Calculations on Sr3MnNi2O9 (P-3m1) with PET-OMat-S (machine-learned potential) yield a shear modulus (Hill average) of 49.48 GPa, a Young's modulus (Hill average) of 129.5 GPa, a highest zone-centre vibration of the computed cell of 599.9 cm⁻¹, a Poisson's ratio (Hill average) of 0.308, a longitudinal speed of sound in a polycrystal of 5.765 km/s and a transverse speed of sound in a polycrystal of 3.036 km/s. With MACE-MPA-0 (machine-learned potential), we obtain for Al3As2P (P6_3mc) a shear modulus (Hill average) of 35.64 GPa, a Young's modulus (Hill average) of 93.93 GPa, an elastic constant C11 of 133.0 GPa, an elastic constant C12 of 66.05 GPa, an elastic constant C13 of 52.89 GPa and an elastic constant C33 of 165.4 GPa. Calculations on CdGaHgLiTe4 (I-4) with PET-MAD-S 1.6 (machine-learned potential) yield a shear modulus (Hill average) of 13.39 GPa, a Young's modulus (Hill average) of 35.37 GPa, a highest zone-centre vibration of the computed cell of 307.5 cm⁻¹, an energy of mixing from LiHg2GaTe4 and LiCd2GaTe4 in the I-42m structure of 0.589 meV/atom, a Poisson's ratio (Hill average) of 0.321 and a longitudinal speed of sound in a polycrystal of 2.974 km/s. Calculations on ordered In0.625Ga0.375Se0.75S0.25 (P3m1) with rVV10 yield a shear modulus (Hill average) of 14.72 GPa, a Young's modulus (Hill average) of 37.85 GPa, an elastic constant C11 of 69.43 GPa, an elastic constant C12 of 22.05 GPa and an elastic constant C13 of 13.37 GPa. Calculations on Mg3SeTe2 (Cc) with DFT (PBEsol) yield a shear modulus (Hill average) of 12.63 GPa, a Young's modulus (Hill average) of 34.25 GPa, a Poisson's ratio (Hill average) of 0.356, a longitudinal speed of sound in a polycrystal of 3.925 km/s and a transverse speed of sound in a polycrystal of 1.857 km/s. With MACE-MPA-0+D3(BJ) (machine-learned potential), we obtain for ordered Al0.125In0.125Ga0.75Te0.5Se0.5 (P1) a shear modulus (Hill average) of 16.36 GPa, a Young's modulus (Hill average) of 41.34 GPa, a highest zone-centre vibration of the computed cell of 350.4 cm⁻¹, an energy of mixing from InGa3Te2Se2 and AlGa3Te2Se2 in the Cm structure of 0.508 meV/atom and a Poisson's ratio (Hill average) of 0.263. With MACE-MPA-0 (machine-learned potential), we obtain for La2TaN3O (Immm) a shear modulus (Hill average) of 83.50 GPa, a Young's modulus (Hill average) of 216.3 GPa, a Poisson's ratio (Hill average) of 0.295, a longitudinal speed of sound in a polycrystal of 5.921 km/s, a transverse speed of sound in a polycrystal of 3.192 km/s and an elastic Debye temperature of 430.5 K. With PET-MAD-S 1.6 (machine-learned potential), we obtain for La2Ni2O5 (P4_2/m) a shear modulus (Hill average) of 55.83 GPa, a Young's modulus (Hill average) of 147.1 GPa, an elastic constant C11 of 196.7 GPa, an elastic constant C12 of 100.1 GPa, an elastic constant C13 of 84.34 GPa and an elastic constant C33 of 289.5 GPa. Calculations on Zr2PtGeSi (C2/m) with PET-OMat-S (machine-learned potential) yield a shear modulus (Hill average) of 66.36 GPa, a Young's modulus (Hill average) of 173.6 GPa, a highest zone-centre vibration of the computed cell of 380.6 cm⁻¹, a Poisson's ratio (Hill average) of 0.308, a longitudinal speed of sound in a polycrystal of 5.162 km/s and a transverse speed of sound in a polycrystal of 2.719 km/s. Calculations on MoO8WZr (Cm) with DFT (PBEsol) yield a shear modulus (Hill average) of 20.33 GPa, a Young's modulus (Hill average) of 46.10 GPa, a highest zone-centre vibration of the computed cell of 1008 cm⁻¹, a median energy of the optical transitions of 6.348 eV, a Poisson's ratio (Hill average) of 0.134 and a longitudinal speed of sound in a polycrystal of 3.259 km/s. Calculations on AlMnSi (I4mm) with DFT (PBEsol) yield a shear modulus (Hill average) of 144.5 GPa, a Young's modulus (Hill average) of 342.8 GPa, an elastic constant C11 of 333.5 GPa, an elastic constant C12 of 108.3 GPa and an elastic constant C13 of 116.1 GPa. With DFT (PBEsol), we obtain for AgIn2PTe2 (I-4m2) (remark: doubtful: it relaxed to a cell whose proportions differ from the given one's by over 8%) a shear modulus (Hill average) of 17.71 GPa, a Young's modulus (Hill average) of 47.60 GPa, a Poisson's ratio (Hill average) of 0.344, a longitudinal speed of sound in a polycrystal of 3.613 km/s, a transverse speed of sound in a polycrystal of 1.763 km/s and an elastic Debye temperature of 189.1 K. Calculations on Y2PtGa2 (C2/m) with PET-OMAD-S (machine-learned potential) yield a shear modulus (Hill average) of 31.80 GPa, a Young's modulus (Hill average) of 84.96 GPa, a Poisson's ratio (Hill average) of 0.336, a longitudinal speed of sound in a polycrystal of 3.966 km/s, a transverse speed of sound in a polycrystal of 1.971 km/s and an elastic Debye temperature of 239.5 K. Calculations on AgCu4Pt2 (R3m) with EAM (force field) yield a shear modulus (Hill average) of 39.70 GPa, a Young's modulus (Hill average) of 108.9 GPa, an elastic constant C11 of 226.6 GPa, an elastic constant C12 of 125.0 GPa, an elastic constant C13 of 91.48 GPa and an elastic constant C33 of 206.5 GPa. With MACE-MPA-0 (machine-learned potential), we obtain for Si4CSnGe2 (Cm) a shear modulus (Hill average) of 32.67 GPa, a Young's modulus (Hill average) of 84.68 GPa, a highest zone-centre vibration of the computed cell of 515.2 cm⁻¹, a Poisson's ratio (Hill average) of 0.296, a Vickers hardness (empirical estimate) of 4.933 GPa and a longitudinal speed of sound in a polycrystal of 5.263 km/s. Calculations on In4GaAlSb6 (P3m1) with PET-MAD-S 1.6 (machine-learned potential) yield a shear modulus (Hill average) of 22.82 GPa, a Young's modulus (Hill average) of 58.53 GPa, an elastic constant C11 of 79.41 GPa, an elastic constant C12 of 29.22 GPa, an elastic constant C13 of 24.75 GPa and an elastic constant C33 of 86.99 GPa. Calculations on Ca2HN (Fd-3m) with DFT (PBEsol) yield a shear modulus (Hill average) of 43.31 GPa, a Young's modulus (Hill average) of 104.5 GPa, an elastic constant C11 of 107.6 GPa, an elastic constant C12 of 34.97 GPa, an elastic constant C44 of 48.69 GPa and a Poisson's ratio (Hill average) of 0.206. With PET-MAD-S 1.6 (machine-learned potential), we obtain for BaCa4Sr2 (P3m1) a shear modulus (Hill average) of 7.97 GPa, a Young's modulus (Hill average) of 19.79 GPa, an elastic constant C11 of 22.75 GPa, an elastic constant C12 of 10.08 GPa, an elastic constant C13 of 3.90 GPa and an elastic constant C33 of 33.74 GPa. Calculations on AgAl2CuS4 (I-42m) with PET-MAD-S 1.6+D3(BJ) (machine-learned potential) yield a shear modulus (Hill average) of 25.76 GPa, a Young's modulus (Hill average) of 69.68 GPa, an elastic constant C11 of 98.41 GPa, an elastic constant C12 of 70.16 GPa, an elastic constant C13 of 66.90 GPa and an elastic constant C33 of 104.5 GPa. With EAM (force field), we obtain for CoCuPt2 (I4/mmm) a shear modulus (Hill average) of 59.32 GPa, a Young's modulus (Hill average) of 163.0 GPa, an elastic constant C11 of 275.2 GPa, an elastic constant C12 of 189.7 GPa, an elastic constant C13 of 193.9 GPa and an elastic constant C33 of 235.6 GPa. With PET-MAD-S 1.6 (machine-learned potential), we obtain for AlCdIrSn (Cmc2_1) a shear modulus (Hill average) of 39.21 GPa, a Young's modulus (Hill average) of 104.4 GPa, a highest zone-centre vibration of the computed cell of 263.5 cm⁻¹, an energy of mixing from CdIrSn2 and CdIrAl2 in the Cmcm structure of -0.135 meV/atom, a Poisson's ratio (Hill average) of 0.332 and a longitudinal speed of sound in a polycrystal of 3.956 km/s. With PET-OMat-S (machine-learned potential), we obtain for ordered Ti2CGe0.5Sn0.5 (P-6m2) a shear modulus (Hill average) of 97.03 GPa, a Young's modulus (Hill average) of 237.1 GPa, an elastic constant C11 of 261.0 GPa, an elastic constant C12 of 85.14 GPa, an elastic constant C13 of 76.54 GPa and an elastic constant C33 of 279.4 GPa. Calculations on A15 PtTa3 with EAM (force field) yield a shear modulus (Hill average) of 51.15 GPa, a Young's modulus (Hill average) of 140.0 GPa, an elastic constant C11 of 301.0 GPa, an elastic constant C12 of 115.0 GPa, an elastic constant C44 of 33.49 GPa and a Poisson's ratio (Hill average) of 0.368. Calculations on BaMg2O8P2 (R-3) with SevenNet-l3i5 (machine-learned potential) yield a shear modulus (Hill average) of 47.56 GPa, a Young's modulus (Hill average) of 116.3 GPa, an elastic constant C11 of 192.7 GPa, an elastic constant C12 of 62.40 GPa, an elastic constant C13 of 33.55 GPa and an elastic constant C33 of 71.45 GPa.